Computed values

r²SCAN gives Nb<sub>3</sub>Ti<sub>3</sub>Ge<sub>2</sub>Si (P-62m) a cell volume per atom of 16.2 A^3/atom.

r2SCAN+D3(BJ)-ATM+SOC gives LaH<sub>2</sub>F (P6<sub>3</sub>mc) (remark: doubtful: it includes the strain energy of another functional's geometry) an excess enthalpy over a mechanical mixture of P63/mmc LaF<sub>3</sub> and P63/mmc LaH<sub>3</sub> of 30.67 meV atom⁻¹.

SCAN gives Pb at a substitutional site in Al (aluminum) (I4/mmm) (1 in 36) (remark: doubtful: it includes the strain energy of another functional's geometry) an energy of substitution of 1.27 eV.

r2SCAN+D3(BJ)+SOC gives ScAuZn (P-62m) a density of states within about 0.4 eV of the Fermi energy of 0.585 states/eV per atom.

LDA predicts that Ta<sub>3</sub>NbSe<sub>3</sub>S<sub>3</sub> (Pm) has a density of states within about 0.4 eV of the Fermi energy of 0.445 states/eV per atom.

HSE06 predicts that Pd substituting for Ta (site 1 of 2) in SrTa4O11 (P6322) (1 in 8) (remark: doubtful: it includes the strain energy of another functional's geometry) has an energy of substitution of 12.30 eV.

r2SCAN+D3(BJ)-ATM predicts that the (110) surface plane of Mg<sub>2</sub>ZnN<sub>2</sub> (I4/mmm) (8.8 Å film) has a CBM depth below vacuum of 3.20 eV.

r²SCAN gives the (11-20) surface of Pt2SnBi (P-6m2) (6.4 Å film) a density of states within about 0.2 eV of the Fermi energy of 0.574 states/eV per atom.

BEEF-vdW predicts that Mg on the Al site (site 1 of 2) in D022 tantalum trialuminide (1 in 27) has an energy of substitution of 0.78 eV.

PBEsol gives Ge on the Si site (5-fold site) in Sr<sub>2</sub>Au<sub>4</sub>ZnSi<sub>3</sub> (C222) (1 in 9) an energy of substitution of 0.02 eV.

BEEF-vdW predicts that Ca<sub>3</sub>Mn<sub>6</sub>S<sub>2</sub>I<sub>16</sub> (Cm) (middle pair) (remark: doubtful: it includes the strain energy of another functional's geometry) has an energy of the pair relative to the two isolated defects of 0.004 eV.

r²SCAN gives CrCo<sub>2</sub> (Cmcm) a cell volume per atom of 10.3 A^3/atom.

r2SCAN+SOC predicts that Pb on the In site (site 3 of 3) in Ca<sub>2</sub>In<sub>8</sub>Sn (Cmmm) (1 in 24) (remark: doubtful: it includes the strain energy of another functional's geometry) has an energy of substitution of 0.10 eV.

MACE-MPA-0 (machine-learned potential) gives Sb on the Ge site in C11b molybdenum digermanide (1 in 18) an energy of substitution of 0.97 eV.

BEEF-vdW gives S on the Se site (next to 2 Ir and 1 Ni) in IrNiSe<sub>4</sub> (C2/m) (1 in 24) a density of states within about 0.4 eV of the Fermi energy of 0.525 states/eV per atom.

MS0 predicts that a neutral Pd vacancy (site 1 of 3) in Pd5Al6 (C2/m) (33-atom cell, Al-rich) (remark: doubtful: it includes the strain energy of another functional's geometry) has a formation enthalpy of 0.50 eV.

r²SCAN gives Al<sub>5</sub>N<sub>3</sub>As<sub>2</sub> (C2) a formation energy from the elements of -0.94 eV/atom.

r²SCAN gives the (11-20) surface plane of ScAgSn (P-6m2) (4.7 Å film) an absorbed-to-incident intensity ratio I<sub>abs</sub>/I<sub>0</sub> at 589 nm (free-standing film) of 13.53 % and an absorbed-to-incident intensity ratio I<sub>abs</sub>/I<sub>0</sub> at 193 nm (free-standing film) of 5.138 %.

PBEsol predicts that BaYIn<sub>2</sub> (P4/mmm) has an incompressibility of 41 GPa.

DD-PBE0 gives Cs2CaMnF6 (Fm-3m) a calculated widest DOS gap near the Fermi level E<sub>F</sub> of 8.573 eV, a calculated energy gap between occupied and unoccupied states of 8.573 eV and a maximum local spin moment of 4.523 μB.

PBEsol gives a neutral F vacancy in Tl<sub>2</sub>TiFCl<sub>4</sub> (P4/mmm) (32-atom cell, from the pure elements) a formation enthalpy of 5.77 eV.

PBEsol gives Rh<sub>2</sub>Pd (I4/mmm) (remark: without LO-TO splitting) an ω<sub>max</sub>(Γ) of 226 cm^-1.

PBEsol gives the (110) surface plane of Sr<sub>4</sub>Mg<sub>3</sub> (I4/mmm) (8.6 Å film) a surface energy γ of 0.46 J m⁻².

r²SCAN predicts that Ag substituting for Ca in CaLa2Se4 (P2/m) (1 in 4) has an energy of substitution of 5.27 eV.